DFT (PBEsol) gives Bi2PbSnO6 (R-3) an average volume per atom of 16.2 Å3/atom.
DFT-LDA gives Ba2TiSnO6 (P4/mmm) an average volume per atom of 13.0 Å3/atom.